With DD-PBE0 on HSE06 geometries, we obtain for the Os_Ge defect in argutite (germanium(IV) oxide) (charge 0, spin 1, about D2h symmetry, nucleus: Ge with 6 O at 1.88 to 1.91 Å, 3.44 Å from the atom with the most spin, mean of 4 alike) (remark: the isotropic part lacks core polarization) an a_iso(⁷³Ge) of 1.27 MHz and a ⁷³Ge axial hyperfine parameter b (defined by A∥ = a + 2b) of -0.04 MHz. With PBEsol on HSE06 geometries, we obtain for the Cu_Ge defect in diamond-cubic germanium (Fd-3m) (at the measured lattice, charge 0, spin 1/2, about Cs symmetry, nucleus: Ge with 1 Cu at 2.36 Å and 3 Ge at 2.43 to 2.48 Å, 2.36 Å from the atom with the most spin, mean of 2 alike) (remark: probably depends on the cell's size; sensitive to the k-mesh; rough, as it's sensitive to the k-mesh; the isotropic part lacks core polarization) an a_iso(⁷³Ge) of -27.2 MHz and a ⁷³Ge axial hyperfine parameter b (defined by A∥ = a + 2b) of -4.41 MHz. Calculations on interstitial vanadium (V, which isn't a vacancy) in zinc-blende SiGe (F-43m) (an ordered alloy, charge +1, spin 2, about Td symmetry, nucleus: Ge with 4 Si at 2.38 to 2.40 Å, 4.89 Å from the atom with the most spin, mean of 4 alike) with DD-PBE0 on HSE06 geometries (remark: the ground state is unsure; a mean over unlike nuclei or directions; the isotropic part lacks core polarization) yield an a_iso(⁷³Ge) of -3.20 MHz and a ⁷³Ge axial hyperfine parameter b (defined by A∥ = a + 2b) of -0.18 MHz.